Computed values

K2PdSe10 (Pbam) / r2SCAN-L / cell length a: 8.459 Å / unit-cell parameter b: 16.674 Å / c lattice constant: 11.117 Å
B1 KF / DFT (PBE) / G_iso: 16.7 GPa / isotropic Young's modulus: 42.0 GPa / Poisson's ratio of a randomly oriented polycrystal: 0.259 / elastic tensor component C11: 58.9 GPa / elastic tensor component C12: 14.1 GPa / elastic tensor component C13: 14.1 GPa [expt.: shear modulus = 17 GPa (rocksalt), Young's modulus = 41 GPa, Poisson's ratio = 0.275 (rock salt, 295 K, Hill average of single-crystal constants, ultrasonic pulse), C11 = 64.85 GPa (single crystal, 298 K), C12 = 14.6 GPa (single crystal, 300 K)]